Relaxed structures from a DFT study of the etch step *Ti + *OH + HF(g) + NH3(g) → *Ti-F + H2O(g) + NH3(g) (HF turning OH into H2O, with NH3 as the proton's relay, with its F going to Ti) on hydroxylated tetragonal SrTiO3(001), SrO-ended, with 3.3 OH that bridge two Sr and 3.3 lattice OH per nm²

They can include metastable forms and reference structures, such as a clean host or a free molecule. Learned potentials proposed many of the starting structures, and made any amorphous part.

A slab (FH15O63Sr24Ti16), relaxed in r2SCAN+rVV10 with the first 52 atoms held:
119
Lattice="11.0046 0 0 0 11.0046 0 0 0 27.5" pbc="T T F"
H 7.202 3.811 6.001
H 1.052 4.454 6.001
H 1.699 9.312 6
H 6.559 9.95 6.001
O 7.132 3.881 6.954
O 1.125 4.382 6.954
O 1.627 9.383 6.953
O 6.628 9.88 6.954
H 2.567 8.441 7.75
H 5.689 10.823 7.749
H 8.071 2.937 7.75
H 0.185 5.322 7.752
O 5.189 0.32 8.47
O 8.568 2.433 8.471
O 10.689 5.822 8.472
O 3.065 7.939 8.47
Sr 2.659 0.046 8.571
O 10.838 0.168 8.592
O 2.918 2.586 8.591
Sr 0.096 2.71 8.569
Sr 5.461 2.849 8.569
Sr 2.797 5.41 8.571
Sr 8.16 5.549 8.572
O 5.336 5.67 8.591
O 8.421 8.091 8.593
Sr 5.598 8.211 8.57
Sr 10.963 8.352 8.569
Sr 8.299 10.91 8.571
O 6.912 4.096 10.231
O 1.341 4.164 10.23
O 1.41 9.598 10.231
O 6.843 9.667 10.232
Ti 10.989 0.018 10.427
O 6.875 1.38 10.446
Ti 2.769 2.735 10.428
O 9.629 4.127 10.438
Ti 5.487 5.519 10.428
O 1.373 6.882 10.445
Ti 8.273 8.237 10.431
O 4.128 9.629 10.438
Ti 5.491 0.014 10.511
O 1.373 1.379 10.488
Ti 8.268 2.739 10.513
O 4.128 4.127 10.488
Ti 10.993 5.516 10.512
O 6.875 6.882 10.488
Ti 2.765 8.243 10.513
O 9.63 9.63 10.49
O 4.135 1.363 10.721
O 9.615 1.387 10.721
O 4.112 6.889 10.72
O 9.636 6.866 10.723
Sr 2.689 0.074 12.421
Sr 0.045 2.716 12.432
Sr 5.463 2.799 12.446
O 2.596 2.909 12.434
O 8.127 2.886 12.434
O 0.163 5.356 12.439
O 5.631 5.377 12.436
Sr 8.2 5.542 12.445
Sr 10.936 8.312 12.429
O 2.652 8.376 12.429
O 8.097 8.408 12.434
O 5.639 10.838 12.442
O 0.124 10.886 12.417
Sr 8.286 10.956 12.435
Sr 2.795 5.446 12.461
Sr 5.554 8.211 12.458
O 4.104 1.318 14.166
O 9.611 1.352 14.184
O 9.64 6.859 14.165
O 4.066 6.884 14.344
Ti 2.73 8.284 14.29
Ti 5.503 0.015 14.37
Ti 10.988 0.029 14.407
O 1.345 1.424 14.381
O 6.866 1.375 14.424
Ti 8.273 2.747 14.363
O 4.178 4.087 14.358
O 9.683 4.093 14.426
Ti -0.001 5.511 14.366
O 1.352 6.935 14.437
O 6.869 6.878 14.365
O 9.627 9.623 14.375
O 1.397 9.657 14.419
Ti 2.771 2.798 14.466
Ti 5.484 5.525 14.454
Ti 8.219 8.241 14.458
O 4.12 9.594 14.49
O 6.964 4.089 14.592
O 6.843 9.656 14.65
O 1.401 4.215 14.664
Sr 2.71 0.057 16.124
Sr 10.951 8.307 16.126
O 10.98 0.029 16.312
O 2.932 2.574 16.284
Sr 0.131 2.704 16.308
Sr 5.487 2.854 16.318
O 5.464 5.536 16.258
Sr 8.156 5.533 16.322
O 8.421 8.078 16.283
Sr 8.334 10.893 16.304
O 5.195 0.316 16.404
O 8.597 2.416 16.389
O 10.691 5.816 16.4
F 2.518 8.424 16.394
Sr 5.539 8.137 16.531
Sr 2.909 5.537 16.555
H 8.114 2.9 17.14
H 0.19 5.307 17.114
H 5.723 10.836 17.12
O 7.197 3.82 17.924
O 1.105 4.358 17.921
O 6.692 9.951 17.923
O 4.081 7.009 18.141
H 3.592 7.512 18.797
H 7.186 3.821 18.882
H 1.062 4.45 18.874
H 6.586 9.984 18.875
